Relaxed structures from a DFT study of a C vacancy near the interface of SiO2 on 4H-SiC(1-100)

They can include metastable forms and reference structures, such as a clean host or a free molecule. Learned potentials proposed many of the starting structures, and made any amorphous part.

A periodic cell (C79H4O69Si112), relaxed in r2SCAN:
264
Lattice="12.3112 0 0 0 10.0772 0 -0.1149 0.7693 25.09" pbc="T T T"
Si 4.576 5.34 0.149
C 4.726 7.245 0.196
H 3.073 10.079 0.178
Si 1.514 5.343 0.316
C 1.519 7.231 0.255
Si 10.771 5.202 0.358
C 10.654 7.092 0.361
C 6.175 4.686 0.943
Si 0.012 2.696 1.147
Si 3.064 2.84 1.125
Si 6.151 2.761 1.105
C 9.159 4.594 1.067
Si 3.113 7.816 1.149
Si 9.209 2.741 1.207
C 0.016 4.589 1.166
C 3.079 4.734 1.176
Si 6.318 7.848 1.202
Si 9.04 7.83 1.21
Si 12.257 7.811 1.167
C 3.078 9.685 1.204
C 6.194 9.727 1.203
C 9.201 9.718 1.202
C 12.257 9.686 1.193
Si 1.525 0.24 2.041
Si 4.622 0.268 2.033
C 1.557 2.138 2.024
C 4.597 2.179 1.994
Si 10.743 0.23 2.097
Si 7.687 0.271 2.113
C 10.767 2.132 2.06
C 7.664 2.158 2.07
Si 6.154 5.285 2.847
Si -0.012 5.25 2.942
Si 3.074 5.303 2.942
Si 9.182 5.266 2.884
C 3.075 7.19 2.931
C 12.29 7.15 2.93
C 6.147 7.172 2.952
C 9.203 7.157 2.96
Si 1.533 2.755 3.811
Si 4.6 2.766 3.793
Si 7.673 2.762 3.83
Si 10.759 2.752 3.826
C 1.532 4.645 3.832
C 7.665 4.644 3.791
C 10.736 4.639 3.795
C 4.621 4.652 3.784
Si 1.522 7.794 3.818
Si 4.608 7.806 3.82
Si 10.753 7.777 3.829
C 1.518 9.683 3.822
C 4.611 9.697 3.816
Si 7.679 7.783 3.859
C 7.687 9.677 3.863
C 10.753 9.668 3.854
Si -0.015 0.228 4.722
Si 3.063 0.233 4.704
Si 6.141 0.236 4.719
Si 9.223 0.229 4.742
C -0.012 2.128 4.705
C 3.066 2.13 4.693
C 6.134 2.13 4.692
C 9.221 2.127 4.716
Si 1.521 5.268 5.61
Si 4.609 5.273 5.576
Si 7.675 5.27 5.584
Si 10.747 5.267 5.586
C 1.522 7.162 5.604
C 4.602 7.168 5.598
C 7.684 7.16 5.621
C 10.758 7.157 5.607
Si -0.021 2.745 6.482
Si 3.058 2.745 6.469
Si 6.14 2.744 6.462
Si 9.225 2.744 6.493
C -0.031 4.634 6.49
C 3.069 4.635 6.487
C 6.136 4.632 6.463
C 9.219 4.633 6.479
Si -0.019 7.78 6.502
Si 3.063 7.781 6.493
Si 6.143 7.785 6.49
Si 9.226 7.782 6.503
C -0.017 9.669 6.499
C 3.058 9.671 6.484
C 6.144 9.672 6.49
C 9.229 9.671 6.511
C 4.602 2.114 7.329
C 1.511 2.116 7.358
C 7.678 2.116 7.357
C 10.765 2.123 7.398
Si 1.519 10.297 7.38
Si 4.6 10.296 7.362
Si 7.685 10.299 7.378
Si 10.766 10.301 7.402
Si 6.135 5.256 8.236
Si -0.038 5.256 8.28
Si 3.067 5.254 8.28
Si 9.221 5.259 8.264
C -0.025 7.149 8.289
C 3.067 7.148 8.278
C 6.154 7.148 8.254
C 9.226 7.152 8.275
Si 1.5 2.725 9.131
Si 4.605 2.733 9.085
Si 7.676 2.735 9.128
C 1.502 4.615 9.149
C 7.668 4.623 9.1
Si 4.63 7.759 9.149
C 4.607 9.644 9.128
Si 10.764 2.74 9.189
C 4.62 4.621 9.168
C 10.74 4.631 9.211
Si 1.522 7.77 9.164
Si 7.688 7.776 9.156
Si 10.745 7.775 9.189
C 1.513 9.657 9.162
C 7.692 9.661 9.15
C 10.77 9.665 9.182
C 3.065 2.073 9.921
C 6.12 2.095 9.966
C 9.208 2.105 10.027
Si 3.071 10.252 10.017
Si 6.14 10.288 10.002
C -0.003 2.119 10.111
Si -0.01 10.291 10.094
Si 9.228 10.298 10.053
Si 1.497 5.254 10.921
Si 7.659 5.255 10.85
C 1.527 7.145 10.945
C 4.673 7.133 10.933
C 7.692 7.153 10.936
Si 4.659 5.239 10.985
Si 10.73 5.276 11.022
C 10.725 7.169 10.994
Si 3.046 2.716 11.623
Si 6.076 2.691 11.723
Si 9.22 2.701 11.803
C 3.046 4.605 11.753
C 9.132 4.579 11.784
Si 3.122 7.715 11.784
Si -0.024 7.773 11.827
Si 6.183 7.817 11.829
C 3.086 9.586 11.802
C 6.149 9.692 11.77
C 9.232 9.71 11.842
Si -0.006 2.766 11.928
C 6.218 4.565 11.861
C -0.032 4.66 11.924
Si 9.189 7.833 11.87
C -0.007 9.638 11.895
C 4.523 2.106 12.61
C 7.614 2.125 12.641
C 1.618 2.061 12.655
C 10.745 2.099 12.724
Si 1.581 10.232 12.703
Si 4.603 10.291 12.664
Si 7.66 10.335 12.686
Si 10.772 10.301 12.797
O 8.704 4.955 13.159
O 3.299 6.943 13.239
O 12.22 7.095 13.326
Si 7.159 4.457 13.527
Si 3.003 5.352 13.461
O 6.393 7.49 13.453
O 8.993 7.563 13.497
Si 0.089 5.495 13.616
H 10.68 2.492 13.748
O 7.316 2.845 13.893
O 2.117 2.542 13.955
Si 3.76 2.784 14.145
H 4.641 9.828 14.067
O 1.574 5.27 14.199
O 1.749 9.719 14.234
O 7.622 9.707 14.197
O 4.003 4.411 14.347
Si 7.67 8.074 14.325
O 10.83 9.814 14.363
O 11.409 4.989 14.786
O 6.631 5.119 14.867
O 4.155 2.07 15.515
Si 1.779 8.977 15.669
O 2.814 7.72 15.755
O 7.67 7.743 15.906
O 0.255 8.479 15.939
Si 11.202 9.363 15.88
Si 11.342 4.618 16.361
Si 6.102 5.128 16.39
O 10.998 3.043 16.533
O 5.08 6.383 16.49
O 9.979 8.602 16.581
O 11.528 0.559 16.799
O 2.284 10.06 16.779
Si 3.991 7.498 16.862
Si 4.184 2.809 16.956
O 5.479 3.749 16.963
O 10.125 5.433 17.017
O 0.449 4.882 17.136
O 4.63 8.993 17.141
O 2.958 3.84 17.186
Si 8.531 8.263 17.213
O 7.42 5.214 17.27
Si 11.703 1.958 17.511
O 0.938 2.374 17.725
Si 3.584 10.11 17.761
Si 1.509 3.884 17.877
O 7.784 9.546 17.909
O 4.173 1.533 17.963
Si 8.822 5.461 17.973
O 3.25 7.065 18.242
O 8.699 7.067 18.331
O 11.075 1.968 18.992
O 8.965 4.238 19.052
O 3.173 9.547 19.229
O 1.697 4.279 19.43
Si 7.961 10.092 19.45
Si 3.268 7.961 19.596
O 7.849 1.676 19.656
O 9.512 9.673 19.687
Si 8.528 3.119 20.182
O 4.697 7.686 20.294
O 1.962 7.553 20.427
O 6.919 9.216 20.389
O 11.562 8.043 20.486
Si 11.223 2.031 20.605
Si 1.125 4.26 20.941
Si 10.512 9.238 20.871
O 9.82 2.691 21.068
O 0.135 2.976 21.101
Si 0.543 7.277 21.139
Si 6.072 7.985 21.087
O 7.633 4.032 21.201
O 0.327 5.665 21.171
O 6.889 6.582 21.244
O 11.371 10.594 21.193
O 2.397 4.104 21.973
Si 7.752 5.428 22.024
O 9.436 8.723 21.986
O 9.246 6.13 22.183
O 0.654 7.9 22.616
O 5.612 8.345 22.593
Si 9.351 7.52 23.062
O 3.007 8.944 23.138
Si 2.752 4.54 23.492
O 7.304 5.062 23.561
Si 4.553 8.942 23.648
O 4.091 5.484 23.729
Si 1.461 8.813 23.656
O 0.816 10.33 23.689
O 5.007 10.518 23.749
O 7.684 0.822 23.885
O 10.523 0.872 23.905
O 1.471 5.456 23.913
H 10.724 5.571 24.027
O 10.558 8.096 24.017
O 8.133 7.309 24.176
Si 6.21 1.126 24.579
Si 12.019 1.067 24.562
Si 9.099 1.217 24.613
O 2.898 3.304 24.573
O 6.018 2.739 24.743
O -0.068 2.692 24.756
O 9.088 2.842 24.802
Si 7.621 5.867 24.962

A periodic cell (C79H4O69Si112, charge +1, net moment 1 μB), relaxed in r2SCAN:
264
Lattice="12.3112 0 0 0 10.0772 0 -0.1149 0.7693 25.09" pbc="T T T"
Si 4.569 5.32 0.145
C 1.541 7.22 0.242
C 4.677 7.237 0.177
H 3.069 10.074 0.172
Si 10.807 5.176 0.343
Si 1.527 5.329 0.312
C 10.761 7.072 0.353
C 6.175 4.687 0.958
Si 0.028 2.684 1.141
Si 3.068 2.831 1.116
Si 6.16 2.754 1.099
C 9.181 4.585 1.056
Si 9.219 2.73 1.194
C 0.034 4.572 1.167
C 3.086 4.723 1.177
Si 0.011 7.806 1.171
Si 3.089 7.813 1.15
Si 9.281 7.84 1.219
Si 6.098 7.876 1.226
C 3.081 9.681 1.198
C 6.194 9.72 1.18
C 9.21 9.693 1.167
C 12.274 9.678 1.183
Si 1.533 0.239 2.043
Si 4.612 0.275 2.035
C 1.567 2.13 2.022
C 10.773 2.12 2.047
C 4.606 2.175 1.986
Si 7.694 0.247 2.102
Si 10.768 0.226 2.091
C 7.675 2.138 2.054
Si 6.151 5.266 2.848
Si 0 5.237 2.941
Si 9.195 5.241 2.876
Si 3.078 5.292 2.943
C -0.007 7.141 2.926
C 9.203 7.142 2.921
C 3.076 7.182 2.926
C 6.146 7.161 2.93
Si 1.54 2.748 3.811
Si 7.68 2.749 3.823
Si 10.765 2.741 3.822
Si 4.605 2.759 3.794
C 1.539 4.638 3.831
C 4.624 4.646 3.784
C 7.672 4.637 3.777
C 10.743 4.63 3.787
Si 1.53 7.788 3.827
Si 4.596 7.804 3.829
Si 7.681 7.784 3.838
Si 10.774 7.773 3.828
C 1.523 9.676 3.817
C 4.615 9.692 3.808
C 7.694 9.668 3.846
C 10.758 9.659 3.841
Si -0.008 0.223 4.722
Si 3.066 0.23 4.707
Si 6.146 0.232 4.716
Si 9.229 0.223 4.738
C -0.007 2.12 4.697
C 3.072 2.124 4.689
C 6.142 2.123 4.683
C 9.226 2.119 4.706
Si 1.526 5.261 5.613
Si 4.613 5.264 5.579
Si 7.681 5.262 5.579
Si 10.752 5.257 5.584
C 10.758 7.149 5.592
C 1.526 7.156 5.602
C 4.607 7.161 5.591
C 7.688 7.154 5.593
Si -0.017 2.74 6.482
Si 3.063 2.74 6.471
Si 6.146 2.739 6.461
Si 9.229 2.738 6.491
C -0.027 4.629 6.484
C 3.074 4.63 6.484
C 6.142 4.627 6.455
C 9.222 4.627 6.47
Si -0.015 7.775 6.5
Si 3.067 7.777 6.496
Si 6.15 7.78 6.484
Si 9.227 7.777 6.495
C -0.014 9.663 6.491
C 3.062 9.666 6.479
C 6.15 9.667 6.479
C 9.232 9.665 6.499
C 4.608 2.11 7.323
C 1.515 2.111 7.352
C 7.683 2.111 7.35
C 10.768 2.118 7.391
Si 1.522 10.293 7.38
Si 4.606 10.292 7.36
Si 7.69 10.295 7.376
Si 10.769 10.297 7.4
Si 6.139 5.252 8.235
C 6.159 7.145 8.243
Si 3.07 5.25 8.281
Si -0.035 5.252 8.28
Si 9.224 5.255 8.262
C -0.025 7.146 8.28
C 3.072 7.145 8.273
C 9.228 7.148 8.262
Si 1.503 2.722 9.131
Si 4.609 2.73 9.084
Si 7.679 2.733 9.127
C 1.505 4.612 9.144
C 7.672 4.62 9.094
Si 4.635 7.757 9.146
C 4.611 9.641 9.121
C 7.696 9.659 9.142
Si 10.767 2.737 9.189
C 4.623 4.619 9.162
C 10.742 4.628 9.205
Si 1.524 7.767 9.162
Si 7.691 7.773 9.152
Si 10.746 7.773 9.185
C 1.516 9.654 9.155
C 10.771 9.662 9.174
C 3.068 2.071 9.915
C 6.124 2.093 9.961
C 9.211 2.103 10.022
Si 3.075 10.25 10.014
Si 6.144 10.286 10
C -0.001 2.117 10.106
Si -0.008 10.29 10.091
Si 9.231 10.297 10.05
Si 7.66 5.254 10.848
Si 1.498 5.252 10.921
C 1.528 7.143 10.938
C 4.676 7.132 10.927
C 7.694 7.152 10.929
Si 4.661 5.238 10.984
Si 10.732 5.275 11.021
C 10.726 7.168 10.987
Si 3.049 2.716 11.62
Si 6.078 2.691 11.722
C 3.048 4.605 11.748
Si 9.222 2.701 11.802
C 9.133 4.578 11.779
Si 3.124 7.715 11.78
Si -0.022 7.773 11.822
Si 6.186 7.817 11.826
C 3.088 9.586 11.795
C 6.151 9.691 11.764
C 9.233 9.71 11.835
Si -0.004 2.766 11.928
C 6.219 4.565 11.856
C -0.031 4.659 11.921
Si 9.19 7.833 11.868
C -0.006 9.638 11.887
C 4.526 2.105 12.604
C 7.616 2.127 12.636
C 1.62 2.06 12.65
C 10.747 2.098 12.72
Si 1.582 10.231 12.698
Si 4.605 10.29 12.66
Si 7.662 10.338 12.682
Si 10.773 10.301 12.794
O 8.705 4.957 13.152
O 3.299 6.943 13.234
O 12.222 7.097 13.319
O 6.395 7.492 13.448
Si 7.161 4.461 13.526
Si 3.003 5.351 13.459
O 8.991 7.565 13.495
Si 0.088 5.498 13.617
H 10.682 2.491 13.744
O 2.121 2.54 13.95
O 7.317 2.847 13.888
Si 3.764 2.784 14.142
H 4.642 9.825 14.062
O 1.574 5.269 14.195
O 1.747 9.71 14.225
O 7.622 9.712 14.191
O 4.006 4.411 14.341
Si 7.669 8.08 14.324
O 10.826 9.81 14.356
O 11.402 5.003 14.788
O 6.633 5.126 14.864
O 4.162 2.074 15.512
Si 1.774 8.982 15.667
O 2.808 7.724 15.762
O 7.667 7.763 15.908
O 0.249 8.488 15.941
Si 11.199 9.376 15.878
Si 11.336 4.639 16.365
Si 6.099 5.138 16.387
O 10.984 3.067 16.543
O 5.077 6.393 16.49
O 9.973 8.631 16.593
O 11.531 0.583 16.779
O 2.281 10.077 16.764
Si 3.988 7.506 16.867
Si 4.183 2.818 16.951
O 5.478 3.76 16.961
O 10.124 5.458 17.03
O 0.447 4.9 17.131
O 4.624 9.002 17.148
O 2.953 3.846 17.173
Si 8.522 8.293 17.215
O 7.418 5.228 17.268
Si 11.693 1.974 17.507
O 0.924 2.393 17.739
Si 3.576 10.126 17.752
Si 1.506 3.9 17.868
O 7.778 9.581 17.913
O 4.17 1.545 17.962
Si 8.814 5.491 17.975
O 3.253 7.072 18.253
O 8.684 7.096 18.334
O 11.053 1.961 18.987
O 8.948 4.282 19.075
O 3.146 9.568 19.219
O 1.701 4.305 19.42
Si 7.929 10.131 19.452
Si 3.224 7.986 19.591
O 7.831 1.717 19.679
O 9.465 9.689 19.731
Si 8.523 3.158 20.198
O 1.888 7.592 20.389
O 4.629 7.723 20.35
O 6.866 9.259 20.38
Si 11.215 2.045 20.595
O 11.479 8.04 20.563
Si 1.121 4.268 20.923
Si 10.465 9.274 20.916
O 9.82 2.718 21.073
O 0.136 2.982 21.084
Si 0.499 7.279 21.139
Si 6.038 8.019 21.073
O 0.309 5.665 21.17
O 6.87 6.619 21.204
O 11.353 10.615 21.207
O 7.658 4.079 21.251
O 2.393 4.106 21.961
Si 7.723 5.499 22.026
O 9.38 8.832 22.072
O 9.187 6.241 22.272
O 0.656 7.873 22.628
O 5.639 8.346 22.615
Si 9.321 7.622 23.133
O 3.007 8.94 23.106
Si 2.752 4.53 23.477
O 7.259 5.199 23.576
Si 1.467 8.804 23.637
Si 4.543 8.948 23.622
O 4.094 5.475 23.727
O 0.829 10.321 23.68
O 4.993 10.524 23.741
O 7.684 0.82 23.872
O 10.538 0.875 23.894
O 1.476 5.446 23.911
H 10.756 5.57 24.008
O 10.6 8.123 24.028
O 8.168 7.428 24.38
Si 12.037 1.065 24.547
Si 6.208 1.131 24.551
Si 9.108 1.219 24.578
O 2.905 3.298 24.566
O -0.053 2.686 24.749
O 6.029 2.742 24.731
O 9.089 2.837 24.786
Si 7.622 5.891 25.011

A periodic cell (C79H4O69Si112, charge +2), relaxed in r2SCAN:
264
Lattice="12.3112 0 0 0 10.0772 0 -0.1149 0.7693 25.09" pbc="T T T"
Si 7.729 5.143 0.044
Si 4.568 5.287 0.154
C 1.566 7.199 0.237
C 4.658 7.215 0.157
H 3.066 10.056 0.171
Si 10.848 5.144 0.324
Si 1.539 5.305 0.315
C 10.87 7.038 0.369
C 9.207 4.563 1.049
C 6.167 4.669 1.003
Si 0.038 2.657 1.141
Si 6.17 2.727 1.109
Si 3.069 2.811 1.11
Si 9.349 7.759 1.121
C 9.212 9.625 1.123
Si 9.229 2.702 1.185
C 0.051 4.542 1.172
C 3.093 4.701 1.183
Si 0.061 7.789 1.181
Si 3.061 7.8 1.162
C 3.08 9.665 1.198
C 6.201 9.693 1.159
C 12.285 9.659 1.175
Si 5.873 7.923 1.29
Si 1.531 0.225 2.049
Si 4.595 0.273 2.047
C 1.576 2.11 2.023
C 7.687 2.102 2.046
C 10.775 2.088 2.034
C 4.612 2.159 1.984
Si 7.715 0.205 2.09
Si 10.767 0.189 2.073
C 9.182 7.114 2.849
Si 0.005 5.215 2.944
Si 6.141 5.233 2.867
Si 9.203 5.215 2.877
C 0.003 7.119 2.925
C 6.152 7.14 2.893
C 3.074 7.163 2.928
Si 3.075 5.269 2.952
Si 1.542 2.73 3.815
Si 4.606 2.74 3.805
Si 7.685 2.723 3.822
Si 10.766 2.716 3.817
C 1.541 4.618 3.834
C 4.62 4.628 3.794
C 7.674 4.616 3.771
C 10.746 4.608 3.781
Si 1.525 7.771 3.84
Si 4.576 7.793 3.845
Si 7.693 7.77 3.815
Si 10.768 7.751 3.803
C 7.696 9.646 3.831
C 10.754 9.636 3.825
C 1.524 9.657 3.816
C 4.615 9.676 3.804
Si -0.012 0.204 4.72
Si 3.061 0.216 4.715
Si 6.151 0.215 4.717
Si 9.232 0.203 4.734
C -0.008 2.101 4.691
C 3.074 2.108 4.689
C 6.145 2.104 4.679
C 9.228 2.099 4.701
Si 1.525 5.244 5.619
Si 4.611 5.244 5.591
Si 7.683 5.243 5.581
Si 10.751 5.238 5.583
C 1.526 7.139 5.604
C 4.612 7.144 5.587
C 7.688 7.137 5.568
C 10.75 7.131 5.569
Si -0.02 2.725 6.482
Si 3.062 2.726 6.477
Si 6.147 2.724 6.465
Si 9.229 2.723 6.493
C -0.029 4.614 6.481
C 3.072 4.616 6.487
C 6.144 4.612 6.453
C 9.222 4.611 6.466
Si -0.023 7.76 6.496
Si 3.064 7.764 6.502
Si 6.156 7.767 6.481
Si 9.225 7.762 6.487
C -0.018 9.648 6.485
C 9.231 9.649 6.491
C 3.062 9.651 6.477
C 6.151 9.652 6.472
C 1.513 2.098 7.349
C 4.608 2.097 7.321
C 7.684 2.098 7.348
C 10.767 2.105 7.388
Si 1.518 10.281 7.381
Si 4.606 10.279 7.362
Si 7.691 10.282 7.377
Si 10.767 10.284 7.4
Si 6.138 5.241 8.239
C 6.159 7.133 8.237
Si -0.039 5.241 8.282
Si 3.067 5.239 8.289
Si 9.223 5.243 8.264
C -0.031 7.134 8.273
C 3.072 7.133 8.271
C 9.224 7.137 8.253
Si 1.5 2.713 9.134
Si 4.608 2.721 9.088
Si 7.678 2.723 9.13
C 1.501 4.603 9.144
C 7.671 4.61 9.093
Si 4.634 7.748 9.148
C 4.61 9.631 9.119
C 7.694 9.649 9.139
Si 10.765 2.728 9.192
C 4.622 4.61 9.162
C 10.74 4.619 9.204
Si 1.52 7.758 9.159
Si 7.69 7.764 9.153
Si 10.742 7.763 9.185
C 1.512 9.644 9.152
C 10.768 9.652 9.171
C 3.066 2.062 9.913
C 6.123 2.085 9.96
C 9.21 2.095 10.022
Si 3.072 10.242 10.015
Si 6.142 10.279 10.001
C -0.003 2.109 10.106
Si -0.012 10.283 10.092
Si 9.229 10.289 10.052
Si 1.492 5.246 10.925
Si 7.657 5.248 10.85
C 1.524 7.138 10.933
C 4.673 7.126 10.927
C 7.691 7.146 10.929
Si 4.657 5.232 10.989
Si 10.728 5.269 11.024
C 10.72 7.162 10.986
Si 3.046 2.71 11.622
Si 6.075 2.688 11.724
C 3.043 4.6 11.748
Si 9.22 2.697 11.804
C 9.129 4.574 11.779
Si 3.119 7.71 11.78
Si -0.026 7.77 11.82
Si 6.183 7.814 11.83
C 3.084 9.58 11.793
C 6.148 9.687 11.762
C 9.229 9.705 11.835
Si -0.006 2.763 11.933
C 6.215 4.562 11.857
C -0.037 4.656 11.927
Si 9.185 7.829 11.875
C -0.01 9.634 11.884
C 4.523 2.101 12.602
C 7.613 2.127 12.636
C 1.619 2.055 12.652
C 10.744 2.095 12.72
Si 1.578 10.226 12.697
Si 4.601 10.287 12.66
Si 7.658 10.339 12.679
Si 10.769 10.299 12.795
O 8.702 4.958 13.149
O 3.289 6.94 13.234
O 12.224 7.101 13.317
Si 7.158 4.461 13.531
Si 2.995 5.348 13.462
O 6.391 7.496 13.453
O 8.982 7.567 13.503
Si 0.079 5.503 13.625
H 10.677 2.488 13.745
O 7.314 2.847 13.887
O 2.122 2.534 13.95
Si 3.765 2.783 14.142
H 4.638 9.821 14.061
O 1.565 5.261 14.198
O 1.739 9.701 14.221
O 7.617 9.722 14.19
O 4.004 4.411 14.337
Si 7.662 8.091 14.332
O 10.819 9.815 14.359
O 11.384 5.039 14.802
O 6.632 5.133 14.867
O 4.175 2.082 15.513
Si 1.762 8.994 15.673
O 2.792 7.734 15.783
O 7.654 7.804 15.923
Si 11.189 9.405 15.887
O 0.236 8.512 15.959
Si 11.321 4.678 16.381
Si 6.095 5.158 16.39
O 5.071 6.412 16.492
O 10.966 3.105 16.554
O 9.958 8.679 16.616
O 11.525 0.622 16.773
O 2.276 10.104 16.753
Si 4.182 2.838 16.946
Si 3.982 7.523 16.878
O 5.473 3.784 16.971
O 0.441 4.933 17.134
O 10.12 5.494 17.075
O 2.94 3.856 17.151
Si 8.502 8.349 17.228
O 4.615 9.022 17.157
O 7.414 5.26 17.271
Si 11.674 2.009 17.511
Si 3.566 10.154 17.744
O 0.902 2.427 17.767
Si 1.502 3.929 17.86
O 7.771 9.648 17.935
O 4.165 1.569 17.964
Si 8.793 5.546 17.996
O 3.263 7.092 18.278
O 8.654 7.151 18.349
O 11.015 1.989 18.988
O 8.901 4.369 19.141
O 3.123 9.605 19.212
O 1.72 4.351 19.409
Si 7.902 10.206 19.473
Si 3.188 8.03 19.595
O 7.816 1.792 19.741
O 9.423 9.732 19.786
Si 8.517 3.236 20.26
O 1.828 7.655 20.367
O 4.575 7.786 20.409
O 6.822 9.335 20.389
Si 11.21 2.095 20.587
O 11.41 8.069 20.651
Si 1.129 4.298 20.902
Si 10.438 9.346 20.958
O 9.832 2.781 21.098
O 0.146 3.013 21.062
Si 0.466 7.301 21.144
Si 6.013 8.081 21.063
O 0.298 5.686 21.159
O 6.868 6.685 21.162
O 11.351 10.668 21.217
O 7.707 4.168 21.377
O 2.399 4.124 21.948
Si 7.685 5.624 22.073
O 9.344 8.989 22.167
O 9.107 6.412 22.442
O 0.659 7.847 22.649
O 5.678 8.357 22.642
O 3.011 8.925 23.085
Si 9.32 7.797 23.227
Si 2.756 4.518 23.467
O 7.184 5.456 23.638
Si 1.477 8.791 23.631
Si 4.538 8.953 23.603
O 4.105 5.457 23.735
O 0.843 10.307 23.677
O 4.971 10.531 23.741
O 7.677 0.812 23.857
O 10.551 0.883 23.887
O 1.484 5.433 23.914
H 10.794 5.55 23.988
O 10.654 8.167 24.056
Si 6.204 1.129 24.527
Si 12.051 1.053 24.54
Si 9.112 1.206 24.557
O 2.912 3.285 24.559
O -0.034 2.672 24.745
O 6.038 2.738 24.728
O 9.077 2.823 24.772
O 8.22 7.66 24.775
